Calculated properties

cubic BiRb₃ (uniaxial [110] strain of -1.6%) was studied in PET-OMAD-S (machine-learned potential), where its ΔE vs. the undeformed cell equals -0.449 meV per atom and its uniaxial tensile stress (negative in compression) equals -0.054 GPa.